First-principles data

vdW-DF2 predicts that tetragonal Ba2AuSb [P4/mmm, no. 123] has a N(E) within ~0.4 eV of EF of 0.398 states/eV per atom.

HSE06 predicts that the (110) surface plane of cubic Cs2AgIrCl6 [Fm-3m, no. 225] (slab thickness = 7.1 Å) has a conduction band minimum below the vacuum level of 4.18 eV.